Computed values

Compound & Symmetry & System & Theory & Mean atomic volume [A^3/atom] \\
\hline
ZrAuAl & F-43m & -1% biaxial strain in the (001) plane & r2SCAN & 20.5 \\
Ra$_3$CaO$_4$ & Cmmm & - & PBEsol & 20.5 \\
NaAg$_2$BiBr$_3$Cl$_3$ & P1 & - & PBEsol & 27.5 \\
Li2YLuS4 & I-4m2 & - & r2SCAN & 20.0 \\
Ti$_3$SeS & Cmcm & - & HSE06 & 19.1 \\
BeCd2ZnS4 & R3m & - & PET-OMAD-S+D3(BJ) (machine-learned potential) & 19.9 \\
CuYTe$_2$ & R3m & - & HSE06 & 34.9 \\
B$_5$N$_2$P$_2$As & R3m & - & MACE-MPA-0 (machine-learned potential) & 9.7 \\
HfAuCu$_4$ & F-43m & +2% biaxial strain in the (001) plane & PBEsol & 13.7 \\
NbV$_2$SiC$_4$ & P3m1 & - & r2SCAN & 11.8 \\
BaMg$_2$S$_3$ & Immm & - & r2SCAN & 23.1 \\
Ni$_3$In & Pm-3m & +2.4% uniaxial strain along [001] & HSE12 & 13.0 \\